AlB5N3Sb3 (space group #38)
functional: rev-vdW-DF2
remark: doubtful
mean density of states in a window of roughly ±0.4 eV centred on EF: 0.260 states/eV per atom

Cu3Ga3Se4Te2 (space group Cm)
functional: rVV10
mean density of states in a window of roughly ±0.4 eV centred on EF: 0.503 states/eV per atom

Pt2Sc2Ge3 (space group #63)
functional: BLYP
mean density of states in a window of roughly ±0.4 eV centred on EF: 0.420 states/eV per atom

AlWS4 (space group #47)
functional: DFT-PBEsol
mean density of states in a window of roughly ±0.4 eV centred on EF: 0.419 states/eV per atom

BaSrZrTaO6 (space group P4/nmm)
functional: rev-vdW-DF2
mean density of states in a window of roughly ±0.4 eV centred on EF: 0.196 states/eV per atom

Mo3HfSe2Te6 (space group #156), -2.4% uniaxial deformation along [0001]
functional: rev-vdW-DF2
mean density of states in a window of roughly ±0.4 eV centred on EF: 0.280 states/eV per atom

Pt4WMoSi6 (space group #6), -3% (001) biaxial strain
functional: rSCAN
mean density of states in a window of roughly ±0.4 eV centred on EF: 0.208 states/eV per atom

Pt3Pu (space group #123)
functional: DFT-r2SCAN
remark: not the ground state
mean density of states in a window of roughly ±0.4 eV centred on EF: 0.976 states/eV per atom
max. atomic spin moment ms: 4.521 Bohr magnetons

Ta4Hf4TeSe3 (space group #107)
functional: r2SCAN+rVV10+SOC
mean density of states in a window of roughly ±0.4 eV centred on EF: 0.553 states/eV per atom

cupric oxide (CuO) (space group #14), at the lattice parameters of AgO
functional: DFT-r2SCAN
mean density of states in a window of roughly ±0.4 eV centred on EF: 0.824 states/eV per atom

Al2CuCo2IrMn2 (space group #115), ordered P-4m2 structure with 67% unlike-atom pairs
functional: vdW-DF2
mean density of states in a window of roughly ±0.4 eV centred on EF: 0.626 states/eV per atom
degree of spin polarisation around EF: 28.17 %
max. atomic spin moment ms: 2.896 Bohr magnetons

CuGaO2 (space group Pm)
functional: r2SCAN-L
remark: doubtful: the average over energy may be far from the value at the Fermi level itself, and can even change the other way
mean density of states in a window of roughly ±0.4 eV centred on EF: 0.275 states/eV per atom